DFT results

DD-PBE0 gives H_i in amorphous InGaZnO<sub>4</sub> with a low mass density of 5.24 g/cm³ (remark: a learned potential made the glass; not checked against measurements; some of its traps are shallow in r2SCAN, and may ionise in a larger cell) a σ[ε(+1/-1)], site-to-site of 0.24 eV and a transition energy E(+1/-1), standard deviation over sites, after any downhill jump in each charge state of 0.22 eV.